Calculated properties

* GeSb2Te4 [R3m, rhombohedral], nanosheet, 1L: LDA (remark: doubtful) electron affinity 4.41 eV
* InAl2PAs2(100) surface [I-4m2, tetragonal], 10.1 Å thick film: HSE06@PBE electron affinity 4.25 eV
* Ge5S2Te3 [Cm], (010) surface, 8.0 Å film: PBE electron affinity 3.94 eV
* 3R-MoS2, nanosheet, 4-layer stack: r²SCAN (remark: doubtful) electron affinity 4.49 eV; vs lab value: MoS2 (P63/mmc): electron affinity = 4 eV
* Si3C(11-20) surface [P3m1, trigonal], 6.8 Å thick film: PBE electron affinity 4.50 eV
* hexagonal La2O3 [P-3m1], (0001) surface, 18.5 Å film: PBE+D4 electron affinity 1.58 eV; vs lab value: La2O3 (P-3m1): electron affinity = 1.9 eV
* SnGeO4 [P21/c], (001) surface, 10.2 Å film: PBEsol electron affinity 6.36 eV
* alpha-PbO, nanosheet, 2-layer stack: r²SCAN electron affinity 2.09 eV